First-principles data

L12 ScPt3 by PBEsol → ρ(300 K) 15 μΩ-cm
Ge1 Si4 Sn1 [I-4m2], +4.5% biaxial strain in the (001) plane by HSE06 → theoretical direct band gap 0.260 eV
HfSiO4 (hafnium silicate) [I4_1/amd], at 3 GPa by PBE (remark: doubtful) → directional harmonic mean hole mass ⟨1/m_h*⟩⁻¹ 2.440 m0
antifluorite sodium sulfide [Fm-3m], at 4 GPa by PET-MAD-S 1.6 (machine-learned potential) → average lattice thermal conductivity at 300 K 16.14 W/mK, Tr(κ_L)/3 at 300 K with zero isotopic mass variance 16.22 W/mK
CuAu-I GaAlAs2, -2.4% uniaxial strain along [001] by PBEsol → volume 23 A^3/atom
B3 zinc oxide, +4.5% biaxial strain in the (111) plane, other dimensions held by Tersoff (force field) → E(ε) − E(0) 44.72 meV/atom, average in-plane stress (σ_xx + σ_yy)/2 (tensile > 0) 12.32 GPa
Al2 Mo1 N2 V3 [P3m1] by MACE-MPA-0 (machine-learned potential) (remark: without LO-TO splitting) → maximum zone-center phonon frequency (no LO-TO splitting) 559 cm-1
Hf1 O8 Sn3 [Immm] by PET-OMAD-S (machine-learned potential) → G_H 68.33 GPa, Hill Young's modulus E_H 183.2 GPa, highest Γ-point phonon frequency of the simulation cell 750.2 cm-1, ΔE_mix vs. P42/mnm SnO2 and P42/mnm HfO2 15.13 meV/atom, Poisson's ratio (Voigt–Reuss–Hill average) 0.340, aggregate compressional wave velocity V_P 6.141 km s⁻¹